First-principles data

With DFT (PBEsol), we obtain for Cs$_{2}$CdPH (space group P2$_{1}$/m) (remark: doubtful) a CBM effective mass of 0.43 mₑ.
Calculations on MnNiSe$_{2}$O$_{8}$ (space group P$\bar{3}$m1) with DFT (r2SCAN) (remark: not the ground state; doubtful) yield a CBM effective mass of 2.88 mₑ.
With DFT (r2SCAN), we obtain for RbKNaAs (space group P6$_{3}$mc) a CBM effective mass of 0.14 mₑ.
With DFT-LDA, we obtain for CsNa2TaSe3O (space group Cm) (at 3 GPa) (remark: doubtful) a CBM effective mass of 1.54 mₑ.
Calculations on Li$_{2}$BaAsP (space group I4mm) with SCAN yield a CBM effective mass of 0.41 mₑ.
Calculations on La$_{2}$AgAuO$_{4}$ (space group P$\bar{1}$) (-1% uniaxial strain along [010]) with DFT (PBEsol) yield a CBM effective mass of 0.55 mₑ.
With DFT (PBEsol), we obtain for Li$_{2}$CN$_{2}$ (space group I4/mmm) (-1% biaxial strain in the (001) plane) a CBM effective mass of 0.72 mₑ.
Calculations on K$_{2}$SrCdSb$_{2}$ (space group P$\bar{4}$m2) (on the lattice of Rb2SrCdSb2) with MS2 yield a CBM effective mass of 0.11 mₑ.
With DFT (r2SCAN), we obtain for HfSn$_{3}$O$_{8}$ (space group P2) (at 12 GPa) a CBM effective mass of 0.32 mₑ.
Calculations on CsCoS$_{2}$ (space group R3m) with hybrid DFT (HSE06) (remark: doubtful) yield a CBM effective mass of 0.53 mₑ.
Calculations on Ga$_{4}$Al$_{3}$N$_{7}$ (space group R3m) with HSEsol yield a CBM effective mass of 0.35 mₑ.
With BLYP, we obtain for Mg$_{2}$SiO$_{4}$ (space group P$\bar{3}$m1) a CBM effective mass of 0.41 mₑ.